Computed values

r2SCAN+rVV10 gives a surface Zn atom (bonded to 3 O, and to O of the adsorbate; 1.5 Å below the adsorbate-free surface's top heavy atom) beside intact adsorbed AlMe2(OiPr) on clean amorphous InGaZnO4 surface (adsorbed at an areal density of 0.86/nm²) (remark: one small patch, and a learned potential made the glass) a smallest bond length d(Zn–O) of 1.91 angstrom, a largest bond length d(Zn–O) of 2.09 angstrom and an interatomic distance of the Zn-O bond (substrate to adsorbate) of 1.96 angstrom.